DFT results

With DFT (PBEsol), we obtain for Ba4Zn2AsP3 [P1] a formation energy from the elements of -0.90 eV per atom.

Calculations on BaPdCuSi [R3m] with MS1 (remark: doubtful: it includes the strain energy of another functional's geometry) yield a formation energy from the elements of -0.44 eV per atom.

With hybrid DFT (HSE06), we obtain for ordered In0.5Al0.5Se [I4/mcm] (remark: doubtful: it includes the strain energy of another functional's geometry) a formation energy from the elements of -0.81 eV per atom.

Calculations on Sn4Ge4Se7S5 [P1] with PET-MAD-S 1.6 (machine-learned potential) (remark: doubtful: it includes the strain energy of another functional's geometry) yield a formation energy from the elements of -0.40 eV per atom.